Calculated properties

formula & symmetry & case & theory & remark & ionization potential [eV] \\
\hline
LaYO$_{4}$ & No. 8 & (0 1 0) surface plane, t$_{film}$ = 4.0 Å & GGA-PBEsol & - & 4.48 \\
LiVSi$_{2}$O$_{6}$ pyroxene & - & (0 0 1) surface plane, t$_{film}$ = 4.9 Å & GGA-PBEsol & - & 4.74 \\
(010)-oriented monoclinic Ge3SSeTe surface & Cm & thickness t = 4.0 Å & r2SCAN meta-GGA & - & 5.07 \\
Rb$_{2}$NiS$_{2}$ & - & (010) surface slab, ca. 11 Å thick, in the ordered crystal's own setting, outermost S sites occupied by O & r2SCAN meta-GGA & - & 2.41 \\
Sn$_{3}$O$_{4}$ & No. 55 & (1 0 0) surface plane, t$_{film}$ = 10.9 Å & r2SCAN meta-GGA & - & 5.42 \\
Cs$_{2}$CaClI$_{3}$ & No. 71 & (0 1 0) surface plane, t$_{film}$ = 15.1 Å & r2SCAN meta-GGA & - & 5.70 \\
PbI$_{2}$ & - & isolated sheet & r2SCAN meta-GGA & - & 6.70 \\
Si & No. 11 & (1 1 0) surface plane, film thickness: 9.7 Å, termination: H & HISS & - & 5.33 \\
RaCoO$_{6}$At & No. 149 & (11$\bar{2}$0) surface plane, t$_{film}$ = 5.2 Å & DFT-LDA & - & 5.43 \\
YWN$_{3}$ & No. 12 & (0 1 0) surface plane, t$_{film}$ = 5.3 Å & HSE12s & - & 5.75 \\
BaZnTiSe$_{4}$ & No. 125 & (1 0 0) surface plane, t$_{film}$ = 16.3 Å & HISS & - & 6.72 \\
Ga$_{2}$Al$_{3}$As$_{2}$Sb$_{3}$ & No. 160 & (11$\bar{2}$0) surface plane, t$_{film}$ = 4.2 Å & GGA-PBEsol & - & 5.20 \\
Zn$_{2}$SnGeAs$_{4}$ & No. 82 & (1 0 0) surface plane, t$_{film}$ = 14.4 Å & BEEF-vdW & - & 5.22 \\
MgGeN$_{2}$ & No. 14 & (0 1 0) surface plane, t$_{film}$ = 9.8 Å & GGA-PBEsol & - & 5.46 \\
ScBr$_{3}$ & - & Te incorporated on the Br sublattice ($\mathrm{Te_{Br}}$) in a sheet, 1 of 24 replaced & HSE06 hybrid DFT & - & 7.03 \\
MgCdZn$_{3}$Te$_{5}$ & No. 8 & (0 1 0) surface plane, t$_{film}$ = 6.6 Å & HSE06 hybrid DFT & - & 5.83 \\
AcCuTeO$_{6}$ & No. 149 & (11$\bar{2}$0) surface plane, t$_{film}$ = 7.8 Å & r2SCAN meta-GGA & - & 6.39 \\
LiSrAs & No. 62 & (0 1 0) surface plane, t$_{film}$ = 9.0 Å & BEEF-vdW & - & 3.38 \\
Ca$_{2}$PbBr$_{6}$ & - & isolated sheet & r2SCAN+rVV10 & - & 7.37 \\
Ca$_{2}$CrNbO$_{6}$ & No. 14 & (0 1 0) surface plane, t$_{film}$ = 8.2 Å & HSE12 & not the ground state & 6.42 \\
SrHN & No. 63 & (0 1 0) surface plane, t$_{film}$ = 12.6 Å & HISS & - & 3.19 \\
NbGaF$_{6}$ & - & (001) surface slab, ca. 13 Å thick, in the ordered crystal's own setting, outermost F sites occupied by Br & GGA-PBEsol & - & 7.19 \\
InGa$_{2}$Te$_{2}$Se & No. 8 & isolated sheet, 2-layer slab & r2SCAN meta-GGA & - & 5.23 \\
SrSn$_{2}$Te$_{3}$ & No. 12 & (0 1 0) surface plane, t$_{film}$ = 13.7 Å & r2SCAN meta-GGA & - & 5.06 \\
ordered PbS$_{0.2}$Te$_{0.8}$ & No. 166 & (11$\bar{2}$0) surface plane, t$_{film}$ = 9.0 Å & HSEsol & - & 5.10 \\
ThCr2Si2-type BaRu2As2 & I4/mmm & (101) surface, 3.9 Å film & GGA-PBEsol & - & 4.32 \\
Cs$_{2}$ThCl$_{6}$ & No. 225 & (1 1 1) surface plane, t$_{film}$ = 12.3 Å & HSEsol & - & 8.05 \\
Cd2HgSeTe2 & Cm & (010) surface, 4.5 Å film & GGA-PBEsol & - & 5.34 \\
BaCoF6 & R-3m & (11-20) surface, 3.6 Å film & r2SCAN+SOC & - & 8.47 \\
Cs3Rb2I5 & - & (100) film, about 8 Å thick ({211} on the underlying cubic axes) & r2SCAN meta-GGA & - & 4.91 \\
Na$_{5}$HCl$_{4}$ & No. 166 & (11$\bar{2}$0) surface plane, t$_{film}$ = 7.8 Å & GGA-PBEsol & - & 4.89 \\
TlInF$_{3}$ & No. 12 & (1 1 0) surface plane, t$_{film}$ = 8.4 Å & vdW-DF3-opt1 & - & 6.20 \\